Calculated properties

[PBEsol] monoclinic B2 Co1 Fe2 Pt1 (Cm, no. 8): density = 11.16 g/cm^3, mean NN distance = 2.115 Å, lattice parameter a = 7.232 Å, b = 4.390 Å, unit-cell edge length c = 5.105 Å, β (conventional cell) = 134.7 °
[PBEsol] hexagonal N2 Si1 Zn1 (P-6m2, no. 187): density = 4.417 g/cm^3, mean NN distance = 1.805 Å, lattice parameter a = 3.127 Å, unit-cell edge length c = 5.393 Å, average Zn-site bond length (3 nearest neighbors) = 1.805 Å
[r2SCAN] trigonal Ge1 S6 Sr1 Te1 (P-31m, no. 162): density = 3.544 g/cm^3, mean NN distance = 2.514 Å, lattice parameter a = 6.289 Å, unit-cell edge length c = 13.14 Å
[r2SCAN] hexagonal Ru6 Si6 Zr1 (P6/mmm, no. 191): density = 7.673 g/cm^3, mean NN distance = 2.438 Å, lattice parameter a = 5.349 Å, unit-cell edge length c = 7.566 Å, average Ru-site bond length (10 nearest neighbors) = 2.600 Å
[PBEsol] orthorhombic N2 O1 Ti2 (Cmc21, no. 36): density = 2.853 g/cm^3, mean NN distance = 1.843 Å, lattice parameter a = 10.03 Å, b = 5.981 Å, unit-cell edge length c = 5.427 Å, average Ti-site bond length (4 nearest neighbors) = 1.879 Å
[PBEsol] AgAu2Sn (Pmm2): density = 13.96 g/cm^3, mean NN distance = 2.910 Å, lattice parameter a = 4.873 Å, b = 5.848 Å, unit-cell edge length c = 5.178 Å, average Au-site bond length (12 nearest neighbors) = 2.966 Å
[PBEsol] monoclinic Nb2 S7 Sr3 (C2/m, no. 12): density = 4.058 g/cm^3, mean NN distance = 2.558 Å, lattice parameter a = 6.721 Å, b = 6.719 Å, unit-cell edge length c = 12.65 Å, β (conventional cell) = 105.4 °
[PBE] cubic NaTaO3 (Pm-3m, no. 221), under uniaxial strain of -3% in the [001] direction: density = 6.771 g/cm^3, mean NN distance = 2.128 Å, shortest center-to-vertex distance in the Na coordination polyhedron = 2.780 Å, maximum distance from Na to its first-shell neighbors = 2.828 Å, avg. transverse strain εT = 0.423 % [observed: unstrained NaTaO3 (Pnma): density 7.127 g/cm³ (single crystal)]
[r2SCAN] rhombohedral ordered Hf0.25Zr0.75Se2 (R-3m, no. 166): density = 6.687 g/cm^3, mean NN distance = 2.675 Å, lattice parameter a = 4.998 Å, unit-cell edge length c = 37.32 Å, average Se-site bond length (4 nearest neighbors) = 2.858 Å
[LDA] monoclinic Hf1 S8 Ta1 V2 (P2/m, no. 10): density = 5.673 g/cm^3, mean NN distance = 2.341 Å, lattice parameter a = 6.043 Å, b = 3.281 Å, unit-cell edge length c = 10.60 Å, β (conventional cell) = 90.17 °
[PBE] ScInBN3 (P-3m1): density = 5.895 g/cm^3, mean NN distance = 2.111 Å, lattice parameter a = 3.047 Å, unit-cell edge length c = 14.89 Å, average B-site bond length (6 nearest neighbors) = 1.993 Å
[LDA] hexagonal C2 Ge1 Ta1 (P63mc, no. 186): density = 8.979 g/cm^3, mean NN distance = 2.008 Å, lattice parameter a = 3.251 Å, unit-cell edge length c = 11.22 Å, average Ge-site bond length (4 nearest neighbors) = 1.998 Å